Computed values

## surface reaction CH$_3$CH$_2$OH(ads) + I(ads) → CH$_3$CH$_2$O(ads) + HI(ads) on Mo(110) bearing 5.3 preadsorbed I per nm², 1.12 nm² cell
harmonic transition-state theory on optB88-vdW//rev-vdW-DF2 results
remark: the same calculation in rev-vdW-DF2 missed its lab check on clean surfaces' barriers; the layer rearranges into a higher form than its reference, and a lower one may exist
base-10 logarithm of the per-site forward rate constant in s⁻¹ at 200 °C and unit coverages: -1.6
base-10 logarithm of the per-site forward rate constant in s⁻¹ at 300 °C and unit coverages: 0.8
base-10 logarithm of the per-site forward rate constant in s⁻¹ at 400 °C and unit coverages: 2.6
log10 of the reverse reaction rate per site in s⁻¹ at unit coverages and 300 °C: 7.1

## reaction CH$_3$CH$_2$CH* → CH$_3$CH$_2$C* + H* on Al-terminated D023-ZrAl$_3$(110)
harmonic transition-state theory on r²SCAN+rVV10//rev-vdW-DF2 results
remark: the same calculation in rev-vdW-DF2 missed its lab check on barriers
log10(k$_1$/s⁻¹), forward step, T = 200 °C: 1.6
log10(k$_1$/s⁻¹), forward step, T = 300 °C: 3.7
log10(k$_1$/s⁻¹), forward step, T = 400 °C: 5.1
log10 of the reverse reaction rate per site in s⁻¹ at unit coverages and 300 °C: 6.5

## surface reaction CH$_3$CH(CH$_3$)NC(CH$_2$)NCH(CH$_3$)CH$_3$* → CH$_3$CH(CH$_3$)NC(CH$_2$)NC(CH$_3$)CH$_3$* + H* over η2-CuAl(001) (Al/Cu termination, b < c < a setting)
harmonic transition-state theory on r²SCAN+rVV10//rev-vdW-DF2 results
remark: the same calculation in rev-vdW-DF2 missed its lab check on barriers
log10(k$_1$/s⁻¹), forward step, T = 200 °C: 0.2
log10(k$_1$/s⁻¹), forward step, T = 300 °C: 2.5
log10(k$_1$/s⁻¹), forward step, T = 400 °C: 4.2
log10 of the reverse reaction rate per site in s⁻¹ at unit coverages and 300 °C: 8.4

## reaction Cu(P(CH3)3)(acac)* → Cu(P(CH3)3)* + acac* on Al-terminated θ-CuAl2(001) precovered with 2.7 CH3CH(CH2)CH3 per nm², 1.83 nm² cell, acac: acetylacetonate
harmonic transition-state theory on optB88-vdW//rev-vdW-DF2 results
remark: the same calculation in rev-vdW-DF2 missed its lab check on clean surfaces' barriers; the surface itself rearranges; a bond is so stretched that an adsorbate may be little more than its pieces; the layer rearranges into a higher form than its reference, and a lower one may exist; an adsorbed state may be short-lived; it may split as it lands; the search may have missed a lower arrangement of the layer; no saddle, as the path falls straight to the products; may be too fast, as any rise to the separated fragments isn't counted
log10(k$_1$/s⁻¹), forward step, T = 200 °C: 11.6
log10(k$_1$/s⁻¹), forward step, T = 300 °C: 11.8
log10(k$_1$/s⁻¹), forward step, T = 400 °C: 11.9

## reaction Ru(cymene)(tmm)* → Ru(cyclo[C(C(CH3)2)CHCHC(CH3)CHCH])(tmm)* + H* on Ru(0001) precovered with 5.0 O per nm², 1.59 nm² cell, cymene: p-cymene, tmm: trimethylenemethane
harmonic transition-state theory on r²SCAN+rVV10//rev-vdW-DF2 results
remark: the same calculation in rev-vdW-DF2 missed its lab check on clean surfaces' barriers; may be too fast, as any rise to the separated fragments isn't counted
log10(k$_1$/s⁻¹), forward step, T = 200 °C: 9.3
log10(k$_1$/s⁻¹), forward step, T = 300 °C: 10.0
log10(k$_1$/s⁻¹), forward step, T = 400 °C: 10.5

## reaction IrCp(CO)2* → Ir(CO)2* + (Cp)* on Ir(211) precovered with 7.7 NH per nm², 1.82 nm² cell
harmonic transition-state theory on rev-vdW-DF2 results
remark: this method missed its lab check on clean surfaces' barriers; the barrier may be too high, as the path starts above the reactants' lowest state; may be too fast, as any rise to the separated fragments isn't counted
log10(k$_1$/s⁻¹), forward step, T = 200 °C: 8.5
log10(k$_1$/s⁻¹), forward step, T = 300 °C: 9.4
log10(k$_1$/s⁻¹), forward step, T = 400 °C: 10.0
log10 of the unblocked reaction probability per gas-surface encounter at 300 °C (no blocking by the layer): 0.0

## COOH* dissociation to CO$_2$* + H* on the Ti$_5$Si$_3$(0001) surface exposing both Si and Ti
harmonic transition-state theory on RPBE//rev-vdW-DF2 results
remark: the program warned about an electronic state
log10(k$_1$/s⁻¹), forward step, T = 200 °C: 8.7
log10(k$_1$/s⁻¹), forward step, T = 300 °C: 9.5
log10(k$_1$/s⁻¹), forward step, T = 400 °C: 10.0
log10 of the reverse reaction rate per site in s⁻¹ at unit coverages and 300 °C: -6.8

## ring cleavage of surface-bound cyclo[C(CHCH)CHCHCHCH] to give the open-chain species CHCHCHCHCCHCH* on Rh(100)
harmonic transition-state theory on RPBE//rev-vdW-DF2 results
log10(k$_1$/s⁻¹), forward step, T = 200 °C: 2.1
log10(k$_1$/s⁻¹), forward step, T = 300 °C: 4.1
log10(k$_1$/s⁻¹), forward step, T = 400 °C: 5.4
common logarithm of the rate constant of the back reaction in s⁻¹ at 300 °C: 7.4

## the reaction AlCl3* + NiCl2* → AlCl4* + NiCl* on Al-terminated NiAl(100)
harmonic transition-state theory on r²SCAN+rVV10//rev-vdW-DF2 results
remark: the same calculation in rev-vdW-DF2 missed its lab check on barriers; close to its periodic image, so may depend on the cell's size
base-10 logarithm of the per-site forward rate constant in s⁻¹ at 200 °C and unit coverages: 3.6
base-10 logarithm of the per-site forward rate constant in s⁻¹ at 300 °C and unit coverages: 5.2
base-10 logarithm of the per-site forward rate constant in s⁻¹ at 400 °C and unit coverages: 6.3
log10 of the reverse reaction rate per site in s⁻¹ at unit coverages and 300 °C: 8.4

## SiCl$_2$N(CH$_3$)$_2$* dissociation to SiClN(CH$_3$)$_2$* + Cl* on the CoSi$_2$(110) surface exposing both Co and Si
harmonic transition-state theory on rev-vdW-DF2 results
remark: this method missed its lab check on barriers
log10(k$_1$/s⁻¹), forward step, T = 200 °C: 10.6
log10(k$_1$/s⁻¹), forward step, T = 300 °C: 11.2
log10(k$_1$/s⁻¹), forward step, T = 400 °C: 11.7
log10 of the reverse reaction rate per site in s⁻¹ at unit coverages and 300 °C: 12.1

## reaction Mo((CH3)3CN)2(N(CH3)2)2* → Mo((CH3)3CN)2(N(CH3)2)* + N(CH3)2* on Mo/Si-terminated tetragonal MoSi2(110)
harmonic transition-state theory on optB88-vdW//rev-vdW-DF2 results
remark: the same calculation in rev-vdW-DF2 missed its lab check on barriers; only an estimate, as no saddle converged
log10(k$_1$/s⁻¹), forward step, T = 200 °C: 7.9
log10(k$_1$/s⁻¹), forward step, T = 300 °C: 9.0
log10(k$_1$/s⁻¹), forward step, T = 400 °C: 9.7
log10 of the reverse reaction rate per site in s⁻¹ at unit coverages and 300 °C: -1.9
log10 γ at 300 °C, γ = reaction probability per gas-surface collision: 0.0

## reaction Hf(CpH)Cl* → Hf(CpH)* + Cl* on Hf/N-terminated HfN(100)
harmonic transition-state theory on RPBE//rev-vdW-DF2 results
log10(k$_1$/s⁻¹), forward step, T = 200 °C: 3.3
log10(k$_1$/s⁻¹), forward step, T = 300 °C: 5.0
log10(k$_1$/s⁻¹), forward step, T = 400 °C: 6.1
log10 of the reverse reaction rate per site in s⁻¹ at unit coverages and 300 °C: 7.7

## elementary step Ti(CH$_3$)Cl$_3$* → Ti(CH$_3$)Cl$_2$* + Cl* on the Si termination of C54-TiSi$_2$(111) at 8.8 nm⁻² Si precoverage, 1.36 nm² cell
harmonic transition-state theory on RPBE//rev-vdW-DF2 results
remark: may be too fast, as any rise to the separated fragments isn't counted; the reactant is unbound in this method, so this means little
log10(k$_1$/s⁻¹), forward step, T = 200 °C: 8.5
log10(k$_1$/s⁻¹), forward step, T = 300 °C: 9.2
log10(k$_1$/s⁻¹), forward step, T = 400 °C: 9.7

## Pt(CH$_3$)(a) → Pt(a) + CH$_3$(a) on the (111) face of platinum
harmonic transition-state theory on RPBE//rev-vdW-DF2 results
remark: the barrier may be far too high, as the top wasn't joined to the reactant; no saddle, as the path falls straight to the products
log10(k$_1$/s⁻¹), forward step, T = 200 °C: 3.3
log10(k$_1$/s⁻¹), forward step, T = 300 °C: 4.8
log10(k$_1$/s⁻¹), forward step, T = 400 °C: 5.9
log10 of the reverse reaction rate per site in s⁻¹ at unit coverages and 300 °C: 8.5

## CCHCHCCHC* → CCHCHC* + CHC* on Al/Ru-terminated RuAl(110)
harmonic transition-state theory on r²SCAN+rVV10//rev-vdW-DF2 results
remark: the same calculation in rev-vdW-DF2 missed its lab check on barriers; the slab's lower magnetic state isn't used
log10(k$_1$/s⁻¹), forward step, T = 200 °C: 0.9
log10(k$_1$/s⁻¹), forward step, T = 300 °C: 3.1
log10(k$_1$/s⁻¹), forward step, T = 400 °C: 4.7
log10 of the reverse reaction rate per site in s⁻¹ at unit coverages and 300 °C: 1.5

## the reaction Mo(HBr)NBr2* → MoNBr2* + HBr* on Mo/N-terminated β-Mo2N(001)
harmonic transition-state theory on RPBE//rev-vdW-DF2 results
remark: a bond is so stretched that an adsorbate may be little more than its pieces; the saddle has no imaginary mode on a rigid slab
log10(k$_1$/s⁻¹), forward step, T = 200 °C: 12.1
log10(k$_1$/s⁻¹), forward step, T = 300 °C: 12.1
log10(k$_1$/s⁻¹), forward step, T = 400 °C: 12.1

## reaction Ni(iPr-amd)2* → Ni(CH3CH(CH2)NC(CH3)NCH(CH3)CH3)(iPr-amd)* + H* on Ni/Si-terminated NiSi(010) (axes b < a < c), iPr-amd: N,N'-diisopropylacetamidinate
harmonic transition-state theory on optB88-vdW//rev-vdW-DF2 results
remark: the same calculation in rev-vdW-DF2 missed its lab check on barriers; the surface itself rearranges
log10(k$_1$/s⁻¹), forward step, T = 200 °C: 0.8
log10(k$_1$/s⁻¹), forward step, T = 300 °C: 2.8
log10(k$_1$/s⁻¹), forward step, T = 400 °C: 4.3
log10 of the reverse reaction rate per site in s⁻¹ at unit coverages and 300 °C: -9.5
log10 γ at 300 °C, γ = reaction probability per gas-surface collision: 0.0

## reaction Co(Me-amd)2* → Co(CH3NC(CH3)NCH2)(Me-amd)* + H* on Co/Si-terminated CoSi(100) precovered with 2.6 Me-amd per nm², 1.56 nm² cell, Me-amd: N,N'-dimethylacetamidinate
harmonic transition-state theory on optB88-vdW//rev-vdW-DF2 results
remark: the same calculation in rev-vdW-DF2 missed its lab check on clean surfaces' barriers; the surface itself rearranges; the layer rearranges into a higher form than its reference, and a lower one may exist; may be too fast, as any rise to the separated fragments isn't counted
log10(k$_1$/s⁻¹), forward step, T = 200 °C: 8.9
log10(k$_1$/s⁻¹), forward step, T = 300 °C: 9.9
log10(k$_1$/s⁻¹), forward step, T = 400 °C: 10.6

## the reaction ScCp3* → Sc(cyclo[CCHCHCHCH])Cp2* + H* on Al/Sc-terminated Al3Sc(111) precovered with 6.9 CH3 per nm², 2.03 nm² cell
harmonic transition-state theory on optB88-vdW//rev-vdW-DF2 results
remark: the same calculation in rev-vdW-DF2 missed its lab check on clean surfaces' barriers; the surface itself rearranges; the layer rearranges into a higher form than its reference, and a lower one may exist; may be too fast, as any rise to the separated fragments isn't counted
log10(k$_1$/s⁻¹), forward step, T = 200 °C: -0.1
log10(k$_1$/s⁻¹), forward step, T = 300 °C: 2.0
log10(k$_1$/s⁻¹), forward step, T = 400 °C: 3.4
log10 of the unblocked reaction probability per gas-surface encounter at 300 °C (no blocking by the layer): -8.5